At the DFT-PBE level, a (001)-oriented surface of Fe2GeSi (space group P21, no. 4) (4.6 Å thick layer) shows an average DOS within approximately ±0.2 eV of the Fermi level of 0.669 states/eV per atom, a degree of spin polarisation around EF of -28.71 % and a maximum site-projected spin moment of 2.046 μB.

At the DFT-PBE level, a (10-10)-oriented surface of CuAuSb2 (space group P-3m1, no. 164) (11.1 Å thick layer) shows an average DOS within approximately ±0.2 eV of the Fermi level of 0.312 states/eV per atom.